Calculated properties

rhombohedral Ga3Ni2Li2 (R-3m, no. 166)
functional: r2SCAN meta-GGA
volume per atom: 12.6 Å³ per atom

orthorhombic Al2MoTiSi2 (Amm2, no. 38)
functional: r2SCAN meta-GGA
magnetization M: 0.00 μB per atom

monoclinic GeAs2O7 (P2_1, no. 4)
functional: G₀W₀@r2SCAN
calculated G0W0 band gap: 5.94 eV

orthorhombic Na2GeO3 (Cmc2_1, no. 36)
functional: r2SCAN+rVV10
shear modulus: 30 GPa
Young's modulus: 78 GPa

Be2Ga2Al4O11 (C2/c)
functional: GGA-PBEsol
shear modulus: 114 GPa
Young's modulus: 284 GPa

orthorhombic AuCa2N (Cmcm, no. 63)
functional: r2SCAN+rVV10
shear modulus: 36 GPa
Young's modulus: 92 GPa

Ca9Bi2Te6 (P21/c)
functional: r2SCAN+rVV10
mass density: 4.55 g/cm^3
formation energy ΔEcp relative to the most competing phases: 40 meV/atom
cohesive energy (E_coh): 3.99 eV atom⁻¹

rhombohedral Ti6CuHgC3Bi (R3m, no. 160)
functional: r2SCAN meta-GGA
remark: the magnetic order is undecided
magnetization M: 0.07 μB per atom